## Ta6Pt7 (space group R-3m)
EAM (force field) results
C44: 35.84 GPa
Poisson's ratio (Voigt–Reuss–Hill average): 0.389
longitudinal acoustic velocity (polycrystalline average): 3.698 km/s
polycrystalline transverse sound velocity: 1.578 km/s
Debye temperature Θ_D from the average sound velocity: 206.2 K

## MoTaS₂Se₂, freestanding sheet, uniaxial Δa/a_0 = +1%, with a the shortest lattice vector
LDA results
electronic density of states near the Fermi level (within about 0.2 eV): 0.534 states/eV per atom

## NiPtFe₃Cu (space group No. 25), pressurized to 2.5 GPa
HSE06 results
electronic density of states near the Fermi level (within about 0.2 eV): 0.357 states/eV per atom
electron spin polarization in an energy window around E_F: -42.24 %
largest local magnetic moment (spin contribution): 3.405 μ_B

## Mg₃Hg₃SSe₅ (space group No. 156)
PBEsol results
remark: without LO-TO splitting
ω_max(Γ): 303 1/cm

## Ba3Mg4Zn2Sb6 (space group P31m)
r2SCAN results
computed VBM–CBM gap: 0.97 eV

## cubic SnWO₄
AM05 results
orientationally averaged effective hole mass (harmonic average): 4.410 m0

## Ir₂Nb (space group No. 12)
PBEsol results
Debye temperature Θ_D from the average sound velocity: 359.5 K

## Si₂CGe (space group No. 26), under biaxial strain of -1.5% in the (100) plane, other dimensions fixed
r2SCAN results
mean nearest-neighbour distance: 2.017 Å
shortest C–neighbor distance in the first coordination shell: 1.895 Å
maximum first-shell bond length around carbon: 1.979 Å

## BaV2HfO6 (space group P4/mmm)
SevenNet-l3i5 (machine-learned potential) results
remark: without LO-TO splitting
ω_max(Γ): 812 1/cm

## AuMgF₅ (space group No. 2)
r2SCAN results
remark: without LO-TO splitting
ω_max(Γ): 629 1/cm

## LiScPdGe (space group P4/nmm)
r2SCAN results
total-energy difference E − E(ordered F-43m): 274.3 meV/atom

## MgAu4In2 (space group I4/mmm)
HSE06 results
formation energy from the elements: -0.21 eV/atom

## PdPtMnSi (space group No. 216), pressurized to 4 GPa
PBEsol results
volume: 13.7 Å³ per atom

## Ta₂Bi₂CaO₉ (space group No. 139)
WC results
remark: doubtful: it includes the strain energy of another functional's geometry
formation energy from the elements: -2.40 eV/atom

## Hf₅Ta₄ (space group No. 164)
PBEsol results
remark: without LO-TO splitting
ω_max(Γ): 159 1/cm

## Ga₃YB₄O₁₂ (space group No. 155), pressurized to 16 GPa
HSE06 results
computed VBM–CBM gap: 7.20 eV